Simulation summary

bare Pt(111) slab, inhibitor layer of butanethiol (bound by BuSH → C4H9S* + ½ H2), 1.67 nm² surface unit cell, packing density 0.6 molecules/nm² by r²SCAN+rVV10 => mean S-Pt bond length to the surface 2.29 Å, mean charge of a molecule's largest adsorbed fragment from Bader analysis 0.10 e, dipole moment change per cell with respect to the uninhibited surface (positive end outward = positive) 0.55 e Å